Simulation summary

AlZnSbS (01-18) (R3m) by r2SCAN+rVV10 → surface energy γ 0.61 J/m^2
Sc4HfN5 (scandium hafnium nitride) (Immm), (010) surface by DFT (r2SCAN) → surface energy γ 1.46 J/m^2